Simulation summary

1. MgIn2SnAs4 [Fmm2]: r2SCAN average volume per atom 28.0 Å³ per atom
2. ordered Sc0.5Al0.5N [C2/m]: PET-MAD-S 1.6 (machine-learned potential) average volume per atom 9.8 Å³ per atom
3. ordered In0.4Al0.6P [R3m]: PBEsol average volume per atom 22.4 Å³ per atom
4. CrBO4 [I-4]: PBEsol ΔHf -2.00 eV atom⁻¹
5. IrRh3 [Pm-3m]: PBEsol compression modulus 316 GPa
6. C18H4Cl4As4S4 [P-1]: rVV10 average volume per atom 15.9 Å³ per atom
7. Mg2Zn3S4Se [Imm2]: PET-OMAD-S (machine-learned potential) compression modulus 64 GPa
8. ordered Sn0.25Si0.75O2 [P2/m]: r2SCAN unit-cell edge length a 4.302 angstrom, unit cell dimension b 2.809 angstrom, cell parameter along the c axis 8.747 angstrom, crystal density 5.200 g cm⁻³, average nearest-neighbour interatomic distance 1.806 angstrom, β (conventional cell) 90.32 degrees